Simulation summary

compound	space group	method	smallest first-neighbour distance of aluminum [Å]	longest Al–neighbour distance in the first coordination sphere [Å]
monoclinic CuAl6	C2/m	r²SCAN	2.584	2.850
monoclinic Ga2Al3P5	Cm	r²SCAN	2.364	2.369